Calculated properties

Q: What does PET-OMAD-S (machine-learned potential) give for ordered Si0.3Ge0.7 [I-4m2, No. 119] (uniaxially strained by +0.8% along [100])?
A: The volume is 21.9 Å³ per atom.

Task: estimate the DFT (r2SCAN) result for InAl3N3As [P3m1, No. 156].
Answer: volume 14.3 Å³ per atom

Q: What does DFT (r2SCAN) give for TiMnIrRu [F-43m, No. 216]?
A: The volume is 14.2 Å³ per atom.

Q: What does DFT (PBEsol) give for Ag8In2Sb [C2/m, No. 12]?
A: The volume is 19.1 Å³ per atom.

Task: estimate the DFT (PBEsol) result for Mg2Pb5S5Se2 [Cm, No. 8] (uniaxially strained by -3% along [010]).
Answer: volume 23.7 Å³ per atom

Task: estimate the r²SCAN+D4+SOC result for Cu2Te [Cmcm, No. 63].
Answer: volume 19.5 Å³ per atom

Task: estimate the DFT (PBEsol) result for Hf2Co2Zn [P4/mbm, No. 127].
Answer: volume 15.0 Å³ per atom

Q: What does DFT (r2SCAN) give for ordered Ge0.9Sn0.1 [I-4, No. 82] (ε_biax = +0.8% in the (001) plane)?
A: The volume is 24.2 Å³ per atom.

Task: estimate the EAM (force field) result for TaTiAl10 [R-3] (remark: doubtful: it relaxed to a cell whose proportions differ from the given one's by over 8%).
Answer: volume 17.0 Å³ per atom

Q: What does vdW-DF give for TiCdMg2 [P4/mmm, No. 123]?
A: The volume is 20.6 Å³ per atom.

Q: What does PET-OMAD-S (machine-learned potential) give for Al7P3AsSb3 [Imm2, No. 44]?
A: The volume is 19.1 Å³ per atom.

Q: What does PBE0-1/3 give for Au2HgSiSTe3 [Cm, No. 8]?
A: The volume is 28.4 Å³ per atom.

Task: estimate the AM05 result for Sc2FeCo3 [R-3m, No. 166].
Answer: volume 13.0 Å³ per atom

Task: estimate the DFT (LDA) result for Ni5InAs [P4/mmm].
Answer: volume 12.3 Å³ per atom

Task: estimate the AM05 result for LiSr2AgP2 [P-6m2].
Answer: volume 22.2 Å³ per atom

Q: What does optPBE-vdW give for KNbS3 [Amm2, No. 38] (uniaxially strained by -3.6% along [001]) (remark: doubtful: it relaxed to a cell whose proportions differ from the given one's by over 8%)?
A: The volume is 24.8 Å³ per atom.

Q: What does DFT (r2SCAN) give for Fe2Hf3Si4 [C2/m]?
A: The volume is 14.9 Å³ per atom.

Task: estimate the PET-OMAD-S (machine-learned potential) result for Ge4Sn4S2Te5Se [P2/m] (+1.5% biaxial strain in the (001) plane).
Answer: volume 26.1 Å³ per atom

Q: What does DFT (PBEsol) give for TiNiZn5 [P4/mmm, No. 123] (ε_biax = +0.8% in the (001) plane)?
A: The volume is 14.4 Å³ per atom.

Q: What does hybrid DFT (HSE06) give for Ag2CdGeSe3Te [Cm] (+1% uniaxial strain along [100])?
A: The volume is 28.1 Å³ per atom.

Task: estimate the DFT (r2SCAN) result for cubic perovskite TlNiF3 (ε_biax = -2% in the (110) plane).
Answer: volume 13.3 Å³ per atom

Q: What does DFT (r2SCAN) give for CoNiAl3 [Imm2] (-1% biaxial strain in the (100) plane)?
A: The volume is 12.7 Å³ per atom.

Q: What does SevenNet-0 (machine-learned potential) give for La2MnPd3P4 [P-4m2, No. 115] (remark: not the ground state)?
A: The volume is 18.2 Å³ per atom.

Task: estimate the DFT (r2SCAN) result for W3Au [Pm-3n] (+1.6% uniaxial strain along [111]).
Answer: volume 16.1 Å³ per atom